compound; space group; functional; ħω_p (Drude) [eV]
tetragonal Zr5BN4; I4/m, No. 87; r²SCAN, from the optical spectrum; 5.72